Ti6MnCu in I4/mmm
functional: r2SCAN
shear modulus G: 58.1 GPa
Young's modulus: 149 GPa
Poisson's coefficient ν: 0.29
crystal density: 5.46 g cm⁻³
bulk modulus under hydrostatic loading: 116 GPa
universal anisotropy index A^U: 0.28